DFT results

r2SCAN run on amorphous InGaZnO₄ quenched at 3 K/ps, O atom (bonded to 1 In and 3 Zn; 2.79 Å from the defect) at an O vacancy (charge +2; the missing O was bonded to 3 In; nearest metals In at 2.2 Å, In at 2.3 Å, In at 2.4 Å, Zn at 2.8 Å and Ga at 3.4 Å) (remark: such values missed their lab check; a learned potential made the glass; includes a lasting rearrangement of the glass; the sign means little, as η is near 1) finished: C_Q(¹⁷O) = 2.78 MHz, electric field gradient asymmetry parameter = 0.90
rev-vdW-DF2 on r²SCAN+rVV10 geometries run on amorphous SiO2 of low density, one HF molecule, at one cell's bottleneck, in a ring of 13 Si and 13 O atoms, centred 2.92 Å from the nearest atom of the undisturbed glass, closest contact H to O 2.60 Å (remark: not checked against measurements; the glass is a bond-switching model; a lower path may be missing) finished: energy barrier for permeation from the gas phase to the highest saddle point on the most favourable path through the glass = -0.19 eV, bottleneck energy of the easiest diffusion path through the glass, relative to the most stable site = 0.25 eV